| Crystal | System | Functional | Remark | E(top layer) − E(layer 9) [eV] | Segregation energy from the ninth to the second atomic layer, negative if favourable [eV] | E$_{seg}$(9→3), inter-row site, negative = favourable [eV] | ΔE(9→3) under a dimer row, negative when favorable [eV] | Segregation energy from the ninth to the fourth atomic layer (between the dimer rows), negative if favourable [eV] | E$_{seg}$(9→4), site below a dimer row, negative = favourable [eV] |
|---|---|---|---|---|---|---|---|---|---|
| clean Si(001)-2×1 at an in-plane strain of −1.5% | neutral Ge atom on Si's site, 2.29 nm² slab cell | HSE06-D3(BJ)//r2SCAN+rVV10 | r2SCAN+rVV10 missed its lab check | -0.35 | -0.02 | -0.04 | 0.04 | -0.04 | 0.03 |